Simulation summary

r2SCAN+rVV10 run on NaTaWN₄ (Pmn2₁) finished: density = 7.30 g/cm³, energy above competing phases = 80 meV/atom, cohesive energy = 6.10 eV/atom
DFT-r2SCAN run on Ta3B (Pmmm) finished: density = 15.66 g/cm³, energy above competing phases = 27 meV/atom, cohesive energy = 7.95 eV/atom, states at Fermi level = 0.65 per eV per atom
DFT-r2SCAN run on CaAgSF (P4/nmm) finished: density = 4.83 g/cm³, energy above competing phases = 39 meV/atom, cohesive energy = 4.41 eV/atom
r2SCAN+rVV10 run on TaNb₂Se₅ (P2₁/m) finished: density = 7.43 g/cm³, energy above competing phases = -4 meV/atom, states at Fermi level = 0.35 per eV per atom